{"formula": "Ag", "sg": "Fm-3m", "case": "V on Ag's site at the 1/2⟨110⟩ edge dislocation, Burgers vector 1/2⟨110⟩, line along ⟨112⟩, glide plane (111), one defect per 9.9 Å of line", "xc": "DFT-PBEsol", "distance from V to its nearest atom (in the bulk) [Å]": 2.85, "Löwdin charge of V (in the bulk) [e]": 0.15, "Hirshfeld moment of V (in the bulk) [μB]": 2.50}
{"formula": "the product complex of the gas-phase ligand exchange Al(CH3)2Cl + SiF4 → Al(CH3)ClF + SiF3CH3", "case": "singlet", "xc": "ωB97X-D3(BJ)", "Si-C distance (bond that the reaction forms) [Å]": 1.82, "Si-C Mayer bond order (bond that the reaction forms)": 1.21}
{"formula": "gaseous 1,3-C4F6", "case": "name: hexafluoro-1,3-butadiene", "xc": "binary-encounter-Bethe (BEB) theory on G0W0 levels//ωB97X-D3(BJ)", "remark": "this method missed its lab check", "peak total electron-impact ionization cross section [Å²]": 13.2}
{"formula": "near-interface Ga dangling bond with three N back-bonds at SiO2 on both polar faces of GaN", "case": "0.7 Å into the GaN from interface 1, the Ga face, (0001), of GaN against SiO2, total charge 0, reaction: Ga• + HCl → Ga-Cl + H", "xc": "DFT-HSE06", "remark": "one path at one site in one model; the released atom ends up bonded, not free; an end point may not be fully relaxed; the path dips below its start; not checked against measurements", "energy of the initial state relative to the neutral dangling bond alone and HCl in the gas [eV]": 0.79}